Computed values

Re2Al in I4/mmm, 0.2 at.% excess Al / RPBE + transition-state theory with an assumed prefactor (remark: the same calculation in r2SCAN missed its lab check on diffusion in compounds; the path's top is no true saddle, so the barrier is a little low; a lower path may exist) / E_a of the formula-unit net-transport diffusivity (not tracer) at 300 °C, ⊥ c: 3.90 eV / log10 D of whole formula units (D in cm²/s, net transport, not tracer) at 100 °C, perpendicular to the c axis: -54.7 / log10 D of whole formula units (D in cm²/s, net transport, not tracer) at 300 °C, perpendicular to the c axis: -36.3 / log10 D of whole formula units (D in cm²/s, net transport, not tracer) at 400 °C, perpendicular to the c axis: -31.2
Ti5Si3 (pentatitanium trisilicide) in P63/mcm, stoichiometric crystal / PBEsol + transition-state theory with r2SCAN vibrations (remark: the same calculation in r2SCAN missed its lab check on diffusion in compounds; a lower path may exist) / E_a(D_f.u., ∥ c, 300 °C) for net transport of whole formula units, non-tracer: 3.95 eV / log10 of the mass-transport (not tracer) diffusion coefficient of whole formula units in cm²/s at 100 °C along the c axis: -52.4 / log10 of the mass-transport (not tracer) diffusion coefficient of whole formula units in cm²/s at 300 °C along the c axis: -33.7 / log10 of the mass-transport (not tracer) diffusion coefficient of whole formula units in cm²/s at 400 °C along the c axis: -28.6
HfSi2 in Cmcm, 0.2 at.% excess Si / PBEsol + transition-state theory with r2SCAN vibrations (remark: the same calculation in r2SCAN missed its lab check on diffusion in compounds; a lower path may exist) / Arrhenius activation energy of the a-axis mass-transport diffusion coefficient of complete formula units (not a tracer coefficient) at 300 °C: 3.83 eV / log10 of the mass-transport (not tracer) diffusion coefficient of whole formula units in cm²/s at 100 °C along the a axis: -52.9 / log10 of the mass-transport (not tracer) diffusion coefficient of whole formula units in cm²/s at 300 °C along the a axis: -34.9 / log10 of the mass-transport (not tracer) diffusion coefficient of whole formula units in cm²/s at 400 °C along the a axis: -29.9
YSi (yttrium monosilicide) in Cmcm, 0.2 at.% excess Si / r2SCAN + transition-state theory with r2SCAN vibrations (remark: this method missed its lab check on diffusion in compounds; a lower path may exist) / Arrhenius activation energy of the a-axis mass-transport diffusion coefficient of complete formula units (not a tracer coefficient) at 300 °C: 2.92 eV / log10 of the mass-transport (not tracer) diffusion coefficient of whole formula units in cm²/s at 100 °C along the a axis: -42.1 / log10 of the mass-transport (not tracer) diffusion coefficient of whole formula units in cm²/s at 300 °C along the a axis: -28.4 / log10 of the mass-transport (not tracer) diffusion coefficient of whole formula units in cm²/s at 400 °C along the a axis: -24.6 / pre-exponential factor of the net-transport (non-tracer) diffusion coefficient of whole formula units along the a axis: 0.002 cm²/s / a-axis formula-unit diffusion activation volume for net mass transport, not tracer diffusion: 0.84 atomic volumes
IrSi in Pnma, 0.2 at.% excess Si / r2SCAN + transition-state theory with r2SCAN vibrations (remark: this method missed its lab check on diffusion in compounds; the perfect crystal would probably distort at 0 K; a lower path may exist; the crystal distorts easily, so it may depend on the cell; may not be converged with the cell's size) / E_a(D_f.u., ∥ c, 300 °C) for net transport of whole formula units, non-tracer: 3.26 eV / log10 of the mass-transport (not tracer) diffusion coefficient of whole formula units in cm²/s at 100 °C along the c axis: -48.1 / log10 of the mass-transport (not tracer) diffusion coefficient of whole formula units in cm²/s at 300 °C along the c axis: -32.7 / log10 of the mass-transport (not tracer) diffusion coefficient of whole formula units in cm²/s at 400 °C along the c axis: -28.4 / c-axis Arrhenius prefactor of the net-transport diffusivity of formula units, non-tracer: 0.0001 cm²/s / c-axis activation volume for net diffusive transport of whole formula units (not tracer diffusion): 0.94 atomic volumes
Mo3Al in Pm-3n, 0.2 at.% excess Al / RPBE + transition-state theory with r2SCAN vibrations (remark: the same calculation in r2SCAN missed its lab check on diffusion in compounds; a lower path may exist) / activation energy for net-transport (non-tracer) diffusion of whole formula units at 300 °C: 5.09 eV / log10 D of whole formula units (D in cm²/s, net transport, not tracer) at 100 °C: -70.3 / log10 D of whole formula units (D in cm²/s, net transport, not tracer) at 300 °C: -46.4 / log10 D of whole formula units (D in cm²/s, net transport, not tracer) at 400 °C: -39.7
CaAl4 in I4/mmm, 0.2 at.% excess Ca / PBEsol + transition-state theory with r2SCAN vibrations (remark: the same calculation in r2SCAN missed its lab check on diffusion in compounds; a lower path may exist) / E_a of the formula-unit net-transport diffusivity (not tracer) at 300 °C, ⊥ c: 1.35 eV / log10 D of whole formula units (D in cm²/s, net transport, not tracer) at 100 °C, perpendicular to the c axis: -22.1 / log10 D of whole formula units (D in cm²/s, net transport, not tracer) at 300 °C, perpendicular to the c axis: -15.6 / log10 D of whole formula units (D in cm²/s, net transport, not tracer) at 400 °C, perpendicular to the c axis: -13.8
ScSi in Cmcm, stoichiometric crystal / RPBE + transition-state theory with r2SCAN vibrations (remark: the same calculation in r2SCAN missed its lab check on diffusion in compounds; a lower path may exist) / Arrhenius activation energy of the a-axis mass-transport diffusion coefficient of complete formula units (not a tracer coefficient) at 300 °C: 4.46 eV / log10 of the mass-transport (not tracer) diffusion coefficient of whole formula units in cm²/s at 100 °C along the a axis: -59.1 / log10 of the mass-transport (not tracer) diffusion coefficient of whole formula units in cm²/s at 300 °C along the a axis: -38.1 / log10 of the mass-transport (not tracer) diffusion coefficient of whole formula units in cm²/s at 400 °C along the a axis: -32.3
AlPt in P213, 0.2 at.% excess Al / PBEsol + transition-state theory with r2SCAN vibrations (remark: the same calculation in r2SCAN missed its lab check on diffusion in compounds; a lower path may exist) / activation energy for net-transport (non-tracer) diffusion of whole formula units at 300 °C: 2.78 eV / log10 D of whole formula units (D in cm²/s, net transport, not tracer) at 100 °C: -42.3 / log10 D of whole formula units (D in cm²/s, net transport, not tracer) at 300 °C: -29.2 / log10 D of whole formula units (D in cm²/s, net transport, not tracer) at 400 °C: -25.6
NiAl3 in Pnma, 0.2 at.% excess Ni / r2SCAN + transition-state theory with r2SCAN vibrations (remark: this method missed its lab check on diffusion in compounds; leaves out a mechanism that could be faster; a lower path may exist) / Arrhenius activation energy of the a-axis mass-transport diffusion coefficient of complete formula units (not a tracer coefficient) at 300 °C: 1.83 eV / log10 of the mass-transport (not tracer) diffusion coefficient of whole formula units in cm²/s at 100 °C along the a axis: -26.9 / log10 of the mass-transport (not tracer) diffusion coefficient of whole formula units in cm²/s at 300 °C along the a axis: -18.2 / log10 of the mass-transport (not tracer) diffusion coefficient of whole formula units in cm²/s at 400 °C along the a axis: -15.8 / pre-exponential factor of the net-transport (non-tracer) diffusion coefficient of whole formula units along the a axis: 0.008 cm²/s / a-axis formula-unit diffusion activation volume for net mass transport, not tracer diffusion: 0.83 atomic volumes
ZrSi2 (zirconium disilicide) in Cmcm, 0.2 at.% excess Zr / r2SCAN + transition-state theory with r2SCAN vibrations (remark: this method missed its lab check on diffusion in compounds; a lower path may exist) / Arrhenius activation energy of the a-axis mass-transport diffusion coefficient of complete formula units (not a tracer coefficient) at 300 °C: 2.26 eV / log10 of the mass-transport (not tracer) diffusion coefficient of whole formula units in cm²/s at 100 °C along the a axis: -37.9 / log10 of the mass-transport (not tracer) diffusion coefficient of whole formula units in cm²/s at 300 °C along the a axis: -27.3 / log10 of the mass-transport (not tracer) diffusion coefficient of whole formula units in cm²/s at 400 °C along the a axis: -24.3 / pre-exponential factor of the net-transport (non-tracer) diffusion coefficient of whole formula units along the a axis: 4e-08 cm²/s / a-axis formula-unit diffusion activation volume for net mass transport, not tracer diffusion: -1.38 atomic volumes
VSi2 (vanadium disilicide) in P6222, 0.2 at.% excess V / RPBE + transition-state theory with r2SCAN vibrations (remark: the same calculation in r2SCAN missed its lab check on diffusion in compounds; leaves out a mechanism that could be faster; a lower path may exist) / E_a(D_f.u., ∥ c, 300 °C) for net transport of whole formula units, non-tracer: 5.20 eV / log10 of the mass-transport (not tracer) diffusion coefficient of whole formula units in cm²/s at 100 °C along the c axis: -70.4 / log10 of the mass-transport (not tracer) diffusion coefficient of whole formula units in cm²/s at 300 °C along the c axis: -45.9 / log10 of the mass-transport (not tracer) diffusion coefficient of whole formula units in cm²/s at 400 °C along the c axis: -39.1
Mo3Al8 in C2/m, stoichiometric crystal, cell with β = 101° / RPBE + transition-state theory with r2SCAN vibrations (remark: the same calculation in r2SCAN missed its lab check on diffusion in compounds; a lower path may exist) / E_a(D_f.u., ∥ c, 300 °C) for net transport of whole formula units, non-tracer: 4.66 eV / log10 of the mass-transport (not tracer) diffusion coefficient of whole formula units in cm²/s at 100 °C along the c axis: -62.8 / log10 of the mass-transport (not tracer) diffusion coefficient of whole formula units in cm²/s at 300 °C along the c axis: -40.9 / log10 of the mass-transport (not tracer) diffusion coefficient of whole formula units in cm²/s at 400 °C along the c axis: -34.8
Pd2Si (dipalladium silicide) in P-62m, 0.2 at.% excess Pd / PBEsol + transition-state theory with r2SCAN vibrations (remark: the same calculation in r2SCAN missed its lab check on diffusion in compounds; a lower path may exist; may not be converged with the cell's size; the crystal distorts easily, so it may depend on the cell) / E_a of the formula-unit net-transport diffusivity (not tracer) at 300 °C, ⊥ c: 2.42 eV
Al3Zr (zirconium trialuminide) in I4/mmm, 0.2 at.% excess Al, D023 structure / r2SCAN + transition-state theory with r2SCAN vibrations (remark: this method missed its lab check on diffusion in compounds; a lower path may exist) / E_a(D_f.u., ∥ c, 300 °C) for net transport of whole formula units, non-tracer: 4.97 eV / log10 of the mass-transport (not tracer) diffusion coefficient of whole formula units in cm²/s at 100 °C along the c axis: -66.8 / log10 of the mass-transport (not tracer) diffusion coefficient of whole formula units in cm²/s at 300 °C along the c axis: -43.4 / log10 of the mass-transport (not tracer) diffusion coefficient of whole formula units in cm²/s at 400 °C along the c axis: -36.9 / c-axis Arrhenius prefactor of the net-transport diffusivity of formula units, non-tracer: 2 cm²/s / c-axis activation volume for net diffusive transport of whole formula units (not tracer diffusion): 1.63 atomic volumes
Al3Ni5 in Cmmm, 0.2 at.% excess Al, with the a axis shorter than b / r2SCAN + transition-state theory with r2SCAN vibrations (remark: this method missed its lab check on diffusion in compounds; a lower path may exist) / Arrhenius activation energy of the a-axis mass-transport diffusion coefficient of complete formula units (not a tracer coefficient) at 300 °C: 3.20 eV / log10 of the mass-transport (not tracer) diffusion coefficient of whole formula units in cm²/s at 100 °C along the a axis: -46.0 / log10 of the mass-transport (not tracer) diffusion coefficient of whole formula units in cm²/s at 300 °C along the a axis: -30.9 / log10 of the mass-transport (not tracer) diffusion coefficient of whole formula units in cm²/s at 400 °C along the a axis: -26.7 / pre-exponential factor of the net-transport (non-tracer) diffusion coefficient of whole formula units along the a axis: 0.002 cm²/s / a-axis formula-unit diffusion activation volume for net mass transport, not tracer diffusion: 0.91 atomic volumes